At the r2SCAN meta-GGA level, the (0001) surface plane of rhombohedral Y$_{3}$ScAl$_{8}$ (#160) (3 Al termination above Y and Al) shows an electron work function of 4.43 eV.
At the r2SCAN with HSE06 band edges level, La$_{Ca}$ in trigonal BaCa(CO$_{3}$)$_{2}$ (#150) shows a (1+/1-) CTL above the VBM of 4.16 eV and a (1+/1-) CTL below the CBM of 1.94 eV.
According to HSE06 hybrid DFT, the (100) surface of Cd2Ge2AsP3 (C2) (ending in half a plane of AsP over CdGe, from the bulk band edges) has an electron affinity of 4.19 eV.
At the r2SCAN with HSE06 band edges level, Na$_{Ga}$ in monoclinic Na$_{2}$Ga$_{2}$GeO$_{6}$ (#12) (remark: further charges may be stable) shows a 0–0 transition energy for electron capture starting from charge state -1 of 2.76 eV, a reorganization energy for electron capture by the q = -1 defect of 1.21 eV, an average phonon energy ⟨ħω⟩ for electron trapping at a defect of charge -1 of 58 meV, a Huang–Rhys factor (lower bound) for electron capture in the -1 charge state of 20.7, a classical barrier for nonradiative electron capture in the -1 charge state of 0.50 eV and a photoluminescence peak energy for radiative recombination of a conduction-band electron with the defect in charge state -1 of 1.56 eV.
According to r2SCAN+rVV10, triclinic PdTeBr$_{2}$ (#2) has a minimum Pd–Br interatomic distance of 2.58 Å, a minimum Pd–Te interatomic distance of 2.58 Å and a minimum Te–Br interatomic distance of 2.64 Å.
According to r2SCAN+rVV10 with HSE06 band edges, Pr$_{Ga}$ in cubic ordered Ga$_{0.25}$Al$_{0.75}$Sb (#215) (defect formation energy minimized over growth conditions) has an E$_{form}$ (E$_{F}$ at midgap) of 2.52 eV.
According to r2SCAN meta-GGA, the (12$\bar{3}$0) surface plane of hexagonal Sr$_{3}$V$_{2}$O$_{3}$S$_{4}$ (#173) (Sr (out of Sr$_{2}$O) termination above O, S, O (out of OS), S (out of OS), VS, SrO (out of Sr$_{2}$O) and S) has an electron work function of 3.33 eV.
At the HSE06 hybrid DFT level, La$_{Ba}$ in orthorhombic BaAu$_{2}$SnS$_{4}$ (#20) shows a (1+/1-) CTL above the VBM of 1.26 eV and a (1+/1-) CTL below the CBM of 0.22 eV.
According to r2SCAN+rVV10 with HSE06 band edges, Va$_{Y}$ in tetragonal YAgTe$_{2}$ (#113) has an unpaired electron number in the q = -2 state of 1 and an unpaired electron number in the q = -3 state of 0.00.
According to r2SCAN+U, the (100) surface plane of cubic Sr$_{2}$NiTeO$_{6}$ (#225) (a half layer of Sr$_{2}$O$_{2}$ termination above NiTeO$_{4}$, Sr$_{2}$O$_{2}$ and NiTeO$_{4}$) has an energy of occupied surface states above the valence band maximum of 0.22 eV, an offset of the empty surface band minimum below the bulk CBM of 0.21 eV and a half the trace of the surface stress tensor (tensile positive) of 1.5 N/m.
At the r2SCAN with HSE06 band edges level, La on Ba's site in dolomite-type BaTi(BO3)2 (R-3) (remark: further charges may be stable; The perfect crystal gains by a distortion that a defect or a carrier set off in another calculation, so it is probably unstable at 0 K, and these numbers are for the undistorted form) shows a (1+/0) CTL above the VBM of 3.35 eV and a (1+/0) CTL below the CBM of 0.89 eV.
According to r2SCAN meta-GGA, the (0001) surface plane of hexagonal La$_{5}$NiPb$_{3}$ (#193) (La (out of La$_{2}$Ni) termination above La$_{3}$Pb$_{3}$ and, on the other side, LaNi (out of La$_{2}$Ni) termination above La$_{3}$Pb$_{3}$) has an average surface energy of 0.80 J/m² and a mean tensile surface stress averaged over in-plane directions of 0.2 N/m.